Computed values

Formula; Space group; Method; Shear modulus (Hill average) [GPa]; Young's modulus (Hill average) [GPa]; Elastic constant C11 [GPa]; Elastic constant C12 [GPa]; Elastic constant C13 [GPa]; Elastic constant C33 [GPa]
In3P2As; I-4m2; GGA-PBE; 28.86; 73.73; 99.79; 23.69; 42.37; 80.22